First-principles data

Q: What does DFT-PBEsol give for BaNiS2 in P4/nmm, tetragonal (+2% uniaxial deformation along [110], cell otherwise fixed)?
A: The density of states within about 0.2 eV of the Fermi level is 0.511 states/eV per atom, the energy relative to the unstrained cell is 3.700 meV/atom and the uniaxial stress, positive in tension is 2.948 GPa.

Q: What does DFT-PBE give for In2GaAs2Sb in P-3m1, trigonal (-2.4% (0001) biaxial strain) (remark: doubtful)?
A: The density of states within about 0.2 eV of the Fermi level is 0.454 states/eV per atom and the energy relative to the unstrained cell is 5.796 meV/atom.

Q: What does r2SCAN+rVV10 give for NbWSSe3 in P3m1, trigonal?
A: The density of states within about 0.2 eV of the Fermi level is 0.472 states/eV per atom.

Q: What does DFT-PBEsol give for a sheet of VNbSe4?
A: The density of states within about 0.2 eV of the Fermi level is 0.712 states/eV per atom, the spin polarisation near the Fermi level is -1.30 % and the largest spin moment on one atom is 0.713 μB.